DFT results

Task: estimate the PBEsol result for the (101) face of ThCr2Si2-type LaCo2P2 (film thickness 10.6 Å).
Answer: theoretical band gap 0.00 eV
In experiments on bulk LaCo2P2 (I4/mmm), the band gap is 0 eV (a metal, no gap).

Q: What does r2SCAN+rVV10 give for O4 Sn1 V1 (space group Cmmm, orthorhombic)?
A: The theoretical band gap is 0.55 eV.